DFT results

According to r2SCAN+rVV10, a surface Ru atom (bonded to 6 Al and 4 Ru, and to Cl of the adsorbate; level with the adsorbate-free surface's top heavy atom; one of 3 alike) beside reacted WCl6 (split into Cl4W (on Al and Ru) and 2 × Cl (on Al and Ru)) on clean RuAl(110) slab (areal coverage of 1.00 per square nanometer) (remark: other products may be lower) has a distance from Ru to its nearest bonded Al neighbour of 2.52 Å, a maximum bond distance r_max(Ru–Al) of 2.68 Å, a minimum bond distance r_min(Ru–Ru) of 2.89 Å, a maximum Ru–Ru bond length of 3.12 Å and a surface–adsorbate Ru–Cl bond length of 2.47 Å.